Calculated properties

1. gaseous WOCl2: ωB97M-V//ωB97X-D3(BJ) (remark: the singlet is spin-contaminated, so the true gap may be twice this; strong spin-orbit coupling is left out) E(singlet) − E(triplet) 9.3 kJ mol⁻¹
2. gaseous Ni(SiH3)Cp: r2SCAN-D4//ωB97X-D3(BJ) (remark: the singlet is spin-contaminated, so the true gap may be twice this) E(singlet) − E(triplet) 23.4 kJ mol⁻¹
3. gaseous Ni(HCOO)Cl: ωB97M-V//ωB97X-D3(BJ) (remark: the singlet is spin-contaminated, so the true gap may be twice this) E(singlet) − E(triplet) 45.4 kJ mol⁻¹
4. gaseous ReF5: PBE0-D3(BJ)//ωB97X-D3(BJ) (remark: the singlet is spin-contaminated, so the true gap may be twice this; strong spin-orbit coupling is left out) E(singlet) − E(triplet) 37.1 kJ mol⁻¹
5. gaseous Mo(SiH3)Br3: PBE0-D3(BJ)//ωB97X-D3(BJ) (remark: the singlet is spin-contaminated, so the true gap may be twice this) E(singlet) − E(triplet) 35.3 kJ mol⁻¹
6. gaseous W(NH2O)(OH)Cl2: ωB97M-V//ωB97X-D3(BJ) (remark: the singlet is spin-contaminated, so the true gap may be twice this; strong spin-orbit coupling is left out) E(singlet) − E(triplet) 31.7 kJ mol⁻¹
7. gaseous WCl4: r2SCAN-D4//ωB97X-D3(BJ) (remark: the singlet is spin-contaminated, so the true gap may be twice this; strong spin-orbit coupling is left out) E(singlet) − E(triplet) 39.4 kJ mol⁻¹
8. gaseous Mo(SiH3O)(OH)I2: PW6B95-D3(BJ)//ωB97X-D3(BJ) (remark: the singlet is spin-contaminated, so the true gap may be twice this) E(singlet) − E(triplet) 29.5 kJ mol⁻¹
9. gaseous IrO(acac), acac: acetylacetonate: PW6B95-D3(BJ)//ωB97X-D3(BJ) (remark: the singlet is spin-contaminated, so the true gap may be twice this; strong spin-orbit coupling is left out) E(singlet) − E(triplet) 3.5 kJ mol⁻¹
10. gaseous Mo(OH)2Br2: ωB97M-V//ωB97X-D3(BJ) (remark: the singlet is spin-contaminated, so the true gap may be twice this) E(singlet) − E(triplet) 36.2 kJ mol⁻¹
11. gaseous RhOCl(CO): PBE0-D3(BJ)//ωB97X-D3(BJ) (remark: the singlet is spin-contaminated, so the true gap may be twice this) E(singlet) − E(triplet) 25.7 kJ mol⁻¹
12. gaseous IrCl3: r2SCAN-D4//ωB97X-D3(BJ) (remark: strong spin-orbit coupling is left out) E(singlet) − E(triplet) 32.8 kJ mol⁻¹